DFT results

We ran DFT (r2SCAN) on Pd7Al2Sn (space group #139) and found that its n(Sn 5p) per atom summed over filled states is 2.4 and its occupied Sn 5p band centre relative to EF is -4.14 eV.
When Sc3RuC4 (space group #71) is calculated with DFT (r2SCAN), the maximum ρλ over the transport axes is 68.0 ×10⁻¹⁶ Ω m².
When MgCu5Au6 (space group Immm) is calculated with DFT (r2SCAN), the stiffness matrix element C11 is 189 GPa, the stiffness matrix element C12 is 142 GPa, the stiffness matrix element C13 is 101 GPa, the stiffness matrix element C22 is 148 GPa, the stiffness matrix element C23 is 140 GPa and the stiffness matrix element C33 is 193 GPa.
When Ni5Ir (space group #189) is calculated with DFT (r2SCAN), the magnetic moment on the iridium atom is 0.83 Bohr magnetons.